{"formula": "CrSTe", "sg": "P3m1, trigonal", "xc": "r²SCAN+rVV10", "average frequency weighted by the Cr partial VDOS [cm^-1]": 202, "average frequency weighted by the Te partial VDOS [cm^-1]": 93, "average frequency weighted by the S partial VDOS [cm^-1]": 253}
{"formula": "Ba2H3NO6", "sg": "P-62m, hexagonal", "xc": "DFT-r2SCAN", "average frequency weighted by the Ba partial VDOS [cm^-1]": 100, "average frequency weighted by the N partial VDOS [cm^-1]": 925, "average frequency weighted by the H partial VDOS [cm^-1]": 1566, "average frequency weighted by the O partial VDOS [cm^-1]": 373}